NH₂ on an otherwise clean Ir(111) surface, coverage 0.98 per nm², intact
functional: r2SCAN+rVV10
net Bader charge on the adsorbate: -0.22 e
work function change on adsorption: -0.60 eV
magnitude of the adsorbate's Hirshfeld spin moment: 0.00 μB

adsorbed O atom on Ge(100)-2×1 with each dimer capped by one OH and one H and all OH groups along one side of the row, coverage 0.78 per nm²
functional: r2SCAN+rVV10
remark: a bond of the surface opens
net Bader charge on the adsorbate: -1.26 e
vacuum level shift on adsorption: 0.08 eV
magnitude of the adsorbate's Hirshfeld spin moment: 0.00 μB

SiOC(CH₃)(CHC(CH₃)(O)) surface species on Rh(211)
functional: rev-vdW-DF2
net Bader charge on the adsorbate: 0.30 e
work function change on adsorption (one adsorbate per 1.07 nm²): -0.39 eV
highest harmonic wavenumber of the adsorbate: 3051 cm-1

SiClF adsorbate on NiSi₂(111), Si-terminated
functional: rev-vdW-DF2
net Bader charge on the adsorbate: -0.11 e
work function change on adsorption (one adsorbate per 1.15 nm²): 0.42 eV
highest harmonic wavenumber of the adsorbate: 799 cm-1

F adatom on Mo(110) precovered with 3.6 F atoms per nm², 1.12 nm² cell
functional: rev-vdW-DF2
net Bader charge on the adsorbate: -0.70 e
work function change on adsorption: 0.22 eV
highest harmonic wavenumber of the adsorbate: 397 cm-1

Ru(CH₂CHCH₂)(CH₂CCH₂) on Ru(0001)
functional: rev-vdW-DF2
net Bader charge on the adsorbate: -0.73 e
work function change on adsorption (one adsorbate per 1.02 nm²): -1.15 eV
highest harmonic wavenumber of the adsorbate: 3048 cm-1

AlHMe2 adsorbed on bare anatase TiO2(101), coverage 0.86 per nm², intact
functional: r2SCAN+rVV10
net Bader charge on the adsorbate: 0.24 e
vacuum level shift on adsorption: 0.19 eV

TaH2 adsorbed on N-terminated ε-TaN(10-11)
functional: rev-vdW-DF2
net Bader charge on the adsorbate: 0.34 e
work function change on adsorption (one adsorbate per 1.12 nm²): -0.35 eV
highest harmonic wavenumber of the adsorbate: 1469 cm-1

OH adsorbed on bare β-Mo2N(001), coverage 0.69 per nm², intact
functional: r2SCAN+rVV10
remark: the surface is metastable, as it has a lower form
net Bader charge on the adsorbate: -0.58 e
work function change on adsorption: 0.08 eV
magnitude of the adsorbate's Hirshfeld spin moment: 0.00 μB

HfCp2Cl2 adsorbed on TiN(111), with a full layer of O in the places of the next N, coverage 1.08 per nm², intact
functional: r2SCAN+rVV10
remark: an idealized termination; a bond of the surface opens
net Bader charge on the adsorbate: 0.15 e
work function change on adsorption: -1.88 eV

F(ads) on bare InP(110), atomic adsorption, coverage 0.68 per nm²
functional: r2SCAN+rVV10
net Bader charge on the adsorbate: -0.75 e
vacuum level shift on adsorption: 0.32 eV
magnitude of the adsorbate's Hirshfeld spin moment: 0.00 μB

CH₂CC adsorbed on Al₃Sc(111) exposing both Al and Sc atoms
functional: rev-vdW-DF2
net Bader charge on the adsorbate: -1.72 e
work function change on adsorption (one adsorbate per 1.16 nm²): -0.20 eV
highest harmonic wavenumber of the adsorbate: 3001 cm-1

hexafluorobutadiene adsorbed on α-cristobalite SiO2(101) with 4.9 Si-CH3 per nm², coverage 0.61 per nm², intact
functional: r2SCAN+rVV10
remark: at best metastable, as a reacted form is lower in r2SCAN+rVV10
net Bader charge on the adsorbate: -0.02 e
vacuum level shift on adsorption: -0.12 eV

SiH2Cl adsorbed on Cu(111)
functional: rev-vdW-DF2
net Bader charge on the adsorbate: -0.08 e
work function change on adsorption (one adsorbate per 0.9 nm²): 0.01 eV
highest harmonic wavenumber of the adsorbate: 2126 cm-1

GeCl₄ adsorbed on the clean NiAl(110) surface, coverage 1.08 per nm², intact
functional: r2SCAN+rVV10
remark: at best metastable, as a reacted form is lower in r2SCAN+rVV10
net Bader charge on the adsorbate: -0.06 e
work function change on adsorption: -0.17 eV

Hf(NEtMe)4 adsorbed on a free sheet of graphene, coverage 0.77 per nm², intact
functional: r2SCAN+rVV10
net Bader charge on the adsorbate: 0.01 e
work function change on adsorption: -0.14 eV